DFT results

Compound; Symmetry; System; Method; Remark; Result
CH3OH* → CH3O* + H* over the clean Al-terminated D023-ZrAl3(110) surface; -; -; optB88-vdW//rev-vdW-DF2; not checked against measurements; energy change of the surface reaction, each species adsorbed on its own -1.38 eV
dissociative ionization channel ScCl3(thf) + e⁻ → ScCl2(thf)⁺ + Cl + 2 e⁻ in the gas phase; -; thf: tetrahydrofuran; PBE0-D3(BJ)//ωB97X-D3(BJ); not checked against measurements; thermochemical threshold Eth(0 K) 11.01 eV
HfZrO4; Pc; F on O's site next to W on Hf's site, polar orthorhombic phase, Hf and Zr in alternate (001) planes, charge -1, spin 1, on the O site with 2 Hf and 1 Zr at a mean 2.11 Å, about C1 symmetry, nucleus: Zr with 7 O at 2.04 to 2.28 Å, 3.39 Å from the atom with the most spin; r²SCAN on HSE06 geometries; -; Voronoi atomic spin population ρ 0.012 electrons
HfSiO4 (hafnium silicate); I41/amd, #141; Y_Hf–Si_Hf complex, charge -2, spin 1/2, about C1 symmetry, nucleus: Hf with 8 O at 2.03 to 2.31 Å, 3.45 Å from the atom with the most spin; PBEsol on HSE06 geometries; -; Voronoi atomic spin population ρ 0.002 electrons
subsurface interstitial N under the Al/Rh-terminated RhAl(110) surface; -; the most weakly bound atom of an adsorbed layer of 5.3 N atoms/nm² (4 per cell), with the others left on the surface, most stable site up to 2.15 Å deep; rev-vdW-DF2; -; "maximum host-atom displacement induced by all N atoms in the cell 0.78 Å; host deformation energy E_def (per cell, all N atoms combined) 1.74 eV"
Be and Ti co-doped wurtzite GaN (16.7% and 16.7% of cation sites, respectively); -; 0 GPa, one Ga32Be8Ti8N48 quasirandom supercell, spatially uniform +P to −P switching through P6_3/mmc; r²SCAN+rVV10; -; "average volume per cation in the transition-state structure 21.27 Å3; c/a at the transition state 1.428; computed energy gap (at the transition state) 1.01 eV"
non-crystalline In–Ga–Zn oxide with [In]:[Ga]:[Zn] = 1:2:1; -; "O atom (neighbours Ga at 1.87 Å (which has 4 O), Ga at 1.92 Å (3 O), Zn at 2.02 Å (4 O), In at 2.31 Å (6 O); 3.04 Å from the defect) at interstitial H (charge -1; as H on metal; nearest metals Ga at 1.5 Å, Zn at 2.3 Å, Ga at 3.1 Å, Ga at 3.2 Å and Ga at 3.2 Å)"; HSE06 on r²SCAN geometries; "such values missed their lab check; a learned potential made the glass; usually not the lowest form at this charge"; "C_Q (e²qQ/h) of ¹⁷O 2.33 MHz; electric-field-gradient (EFG) asymmetry η 0.14"
rock-salt magnesium oxide; -; Ti_Mg–Al_Mg complex, charge 0, spin 3/2, about C2v symmetry, nucleus: O with 1 Al at 1.91 Å, 4 Mg at 2.02 to 2.33 Å and 1 Ti at 2.23 Å, 2.23 Å from the atom with the most spin, mean of 2 alike; r²SCAN on HSE06 geometries; -; "nuclear quadrupole coupling constant of ¹⁷O -1.69 MHz; Voronoi atomic spin population ρ 0.063 electrons"